Compound & Symmetry & System & Method & Result \\
\hline
NbPd2 & Immm & (013) surface & DFT-r2SCAN & WF 4.55 eV \\
Zr30Nb6C36N & Cm & no spin & DFT-r2SCAN & mean atomic volume 12.7 Å³/atom \\
BaNb15N20 & Cm & - & DFT-r2SCAN & magnetization M 0.00 Bohr magnetons per atom \\
KPb4Se5 & C2/m & (101) surface & DFT-r2SCAN & molecular CO$_{2}$ adsorption energy (DFT, r2SCAN) -0.24 eV \\
tetragonal CuMg$_{2}$GaSe$_{4}$ & I-4, No. 82 & - & DFT-r2SCAN & incompressibility 58 GPa \\
monoclinic Cu$_{16}$Hg$_{7}$IrSi$_{8}$Te$_{24}$S$_{8}$ & Cm, No. 8 & (11-2) surface plane & r2SCAN+rVV10 & γ$_{surf}$ 0.48 J/m^2 \\
triclinic Nb$_{7}$Te$_{6}$ & P-1, No. 2 & (110) surface plane & RPBE & RPBE-calculated hydrogen adsorption energy ΔE_H* -0.19 eV; hydrogen adsorption energy minus nitrogen adsorption energy calculated with the RPBE functional 0.94 eV \\
Li2PbI4 & Cmmm & - & r2SCAN+rVV10 & magnetization M 0.00 Bohr magnetons per atom \\